Computed values

| compound | space group | theory | remark | result |
|---|---|---|---|---|
| TiIr2Cu | P4/mmm | PET-OMAD-S (machine-learned potential) | - | elastic constant C44 133.4 GPa; Poisson's ratio (Hill average) 0.289; longitudinal speed of sound in a polycrystal 5.086 km/s; transverse speed of sound in a polycrystal 2.771 km/s; elastic Debye temperature 386.6 K |
| MgTi4AlC2 | P-6m2 | MACE-MPA-0 (machine-learned potential) | - | elastic constant C44 53.34 GPa; Poisson's ratio (Hill average) 0.281 |
| LiSr2NSe | #123 | PET-OMAD-S (machine-learned potential) | - | elastic constant C44 31.96 GPa; Poisson's ratio (Hill average) 0.184; longitudinal speed of sound in a polycrystal 5.192 km/s; transverse speed of sound in a polycrystal 3.231 km/s; elastic Debye temperature 383.8 K |
| TiCoSi | #129 | SevenNet-l3i5 (machine-learned potential) | - | elastic constant C44 42.77 GPa; Poisson's ratio (Hill average) 0.355; longitudinal speed of sound in a polycrystal 6.211 km/s; transverse speed of sound in a polycrystal 2.946 km/s; elastic Debye temperature 416.2 K |
| GaAl5NAs5 | P3m1 | GFN1-xTB (tight binding) | doubtful: the cell is unstable against strain in DFT | elastic constant C44 20.43 GPa; Poisson's ratio (Hill average) 0.343; Vickers hardness (empirical estimate) 3.655 GPa; longitudinal speed of sound in a polycrystal 5.003 km/s; transverse speed of sound in a polycrystal 2.448 km/s; elastic Debye temperature 300.0 K |
| TaNb2C2 | #166 | MACE-MPA-0 (machine-learned potential) | - | elastic constant C44 106.3 GPa; Poisson's ratio (Hill average) 0.310; longitudinal speed of sound in a polycrystal 6.857 km/s; transverse speed of sound in a polycrystal 3.601 km/s; elastic Debye temperature 512.1 K |
| Pd2Au7 | #162 | PET-OMat-S (machine-learned potential) | - | elastic constant C44 19.48 GPa; Poisson's ratio (Hill average) 0.430; longitudinal speed of sound in a polycrystal 3.174 km/s; transverse speed of sound in a polycrystal 1.111 km/s; elastic Debye temperature 145.4 K |
| Y2Rh3Si | R-3m | PET-OMat-S (machine-learned potential) | - | elastic constant C44 32.05 GPa; Poisson's ratio (Hill average) 0.323; longitudinal speed of sound in a polycrystal 5.089 km/s; transverse speed of sound in a polycrystal 2.600 km/s; elastic Debye temperature 334.0 K |
| Li2RuIn | #216 | HSE06 | - | elastic constant C44 50.98 GPa; Poisson's ratio (Hill average) 0.345 |
| AgCuHgPbSe4 | #82 | PET-OMAD-S (machine-learned potential) | - | elastic constant C44 21.41 GPa; Poisson's ratio (Hill average) 0.380; longitudinal speed of sound in a polycrystal 3.160 km/s; transverse speed of sound in a polycrystal 1.391 km/s; elastic Debye temperature 157.0 K |
| PtCu2Zn3 | P4/mmm | PET-MAD-S 1.6 (machine-learned potential) | - | elastic constant C44 91.28 GPa; Poisson's ratio (Hill average) 0.364; longitudinal speed of sound in a polycrystal 4.012 km/s; transverse speed of sound in a polycrystal 1.853 km/s; elastic Debye temperature 263.8 K |
| Ca2Zn3Si | #166 | MACE-MPA-0 (machine-learned potential) | - | elastic constant C44 36.79 GPa; Poisson's ratio (Hill average) 0.262; longitudinal speed of sound in a polycrystal 5.001 km/s; transverse speed of sound in a polycrystal 2.842 km/s; elastic Debye temperature 350.7 K |
| Zr3Ti2NbN6 | #156 | MACE-MPA-0 (machine-learned potential) | - | elastic constant C44 148.5 GPa; Poisson's ratio (Hill average) 0.301; longitudinal speed of sound in a polycrystal 7.903 km/s; transverse speed of sound in a polycrystal 4.216 km/s; elastic Debye temperature 628.0 K |
| Pt2CuLi | #225 | BEEF-vdW | - | elastic constant C44 79.83 GPa; Poisson's ratio (Hill average) 0.395 |
| GeSiS4 | #82 | PET-OMAD-S (machine-learned potential) | - | elastic constant C44 26.10 GPa; Poisson's ratio (Hill average) 0.220; longitudinal speed of sound in a polycrystal 4.282 km/s; transverse speed of sound in a polycrystal 2.567 km/s; elastic Debye temperature 298.8 K |
| Sn5SSe2Te2 | #160 | PET-OMAD-S (machine-learned potential) | - | elastic constant C44 42.93 GPa; Poisson's ratio (Hill average) 0.304; longitudinal speed of sound in a polycrystal 3.511 km/s; transverse speed of sound in a polycrystal 1.864 km/s; elastic Debye temperature 205.5 K |